compound, case, theory, remark, result
otherwise H-terminated Si(110), "reaction Si2H6(g) → Si2H5* + H* (dissociative adsorption) at two bonded surface atoms (bare Si and bare Si), surface supercell of 1.25 nm²", HSE06-D3(BJ)//r2SCAN+rVV10, not checked against measurements, adsorption energy before reaction (negative if bound) -0.65 eV; reaction energy (from the separated reactants to the product) -2.57 eV
α-cristobalite SiO2(101) with 4.9 single silanols per nm², "reaction O-SiH(NMe2)2* + H → O-SiH(NMe2)* + HNMe2 (ligand's removal by a hydrogen atom; following O-H* + SiH(NMe2)3 → O-SiH(NMe2)2* + HNMe2; the grafted Si is bonded to one O of the surface), 1.63 nm² cell", HSE06-D3(BJ)//r2SCAN+rVV10 with a CCSD(T) cluster correction, not checked against measurements, adsorption energy before reaction (negative if bound) 0.00 eV; reaction energy (from the separated reactants to the separated products) 0.36 eV